Simulation summary

| Compound | Case | Theory | Remark | Isotropic component of the tin-119 hyperfine tensor [MHz] | Axial component b of the tin-119 hyperfine tensor (A∥ = A_iso + 2b) [MHz] |
|---|---|---|---|---|---|
| rutile stannic oxide | indium substitutional on tin (In_Sn), charge +1, spin 1, about C2v symmetry, nucleus: Sn with 6 O at 2.05 to 2.08 Å, 3.64 Å from the atom with the most spin, mean of 4 alike | PBEsol on HSE06 geometries | not a gapped ground state in this method; the isotropic part lacks core polarization | 18.4 | -0.43 |